Calculated properties

Q: What does DFT (LDA) give for ordered In0.25Al0.75As0.75P0.25 in Pm, No. 6?
A: The energy of mixing from InAl3As4 and InAl3P4 in the Pmm2 structure is 3.135 meV/atom.